DFT results

- K2PuI4Cl2 [C2/m]: r2SCAN+U magnetic moment per atom 0.00 Bohr magnetons per atom
- CoRuGaAl [F-43m]: DFT-r2SCAN magnetic moment per atom 0.00 Bohr magnetons per atom
- Cs2CrIF6 [I4/mmm]: r2SCAN+U magnetic moment per atom 0.30 Bohr magnetons per atom
- TiV5Cr6 [Immm]: DFT-r2SCAN magnetic moment per atom 0.45 Bohr magnetons per atom
- LiCrN2 [Pna2_1]: DFT-r2SCAN magnetic moment per atom 0.25 Bohr magnetons per atom
- Ti3Ir4Al8 [Fm-3m]: DFT-r2SCAN magnetic moment per atom 0.00 Bohr magnetons per atom
- KOsOCl4 [C2/m]: r2SCAN+rVV10 magnetic moment per atom 0.00 Bohr magnetons per atom
- Rb2WI6 [I4/m]: r2SCAN+U+rVV10 magnetic moment per atom 0.00 Bohr magnetons per atom
- Ba3Fe2TeO9 [P6_3mc]: r2SCAN+U magnetic moment per atom 0.00 Bohr magnetons per atom
- RbCoVSe3 [P21/m]: DFT-r2SCAN magnetic moment per atom 0.00 Bohr magnetons per atom
- MoMn2Pd9 [P4/mmm]: DFT-r2SCAN magnetic moment per atom 0.00 Bohr magnetons per atom
- K3Y3PuS8 [R-3m]: r2SCAN+rVV10 magnetic moment per atom 0.27 Bohr magnetons per atom
- Sc4RuTe [P2_1/m]: DFT-r2SCAN magnetic moment per atom 0.00 Bohr magnetons per atom
- GdCrRuO6 [Cc]: r2SCAN+U magnetic moment per atom 0.00 Bohr magnetons per atom
- KNa2VF6 [P21/c]: r2SCAN+U magnetic moment per atom 0.20 Bohr magnetons per atom
- RbBaNpO4 [I4mm]: DFT-r2SCAN magnetic moment per atom 0.29 Bohr magnetons per atom
- skutterudite BaFe4Sb12: DFT-r2SCAN magnetic moment per atom 0.00 Bohr magnetons per atom
- PdTeO4 [P21/c]: DFT-r2SCAN magnetic moment per atom 0.00 Bohr magnetons per atom
- La4PdAu [P4/mcc]: DFT-r2SCAN magnetic moment per atom 0.00 Bohr magnetons per atom
- Nb3Mn8Ga [P3m1]: DFT-r2SCAN magnetic moment per atom 0.00 Bohr magnetons per atom
- BaCu2(AsO4)2 [P-1]: DFT-r2SCAN magnetic moment per atom 0.00 Bohr magnetons per atom
- K2WBr6 [I4/m]: r2SCAN+U+rVV10 magnetic moment per atom 0.00 Bohr magnetons per atom
- Np(BH4)3 [Fm-3c]: DFT-r2SCAN magnetic moment per atom 0.25 Bohr magnetons per atom
- NaEuMnH6 [F-43m]: DFT-r2SCAN magnetic moment per atom 0.56 Bohr magnetons per atom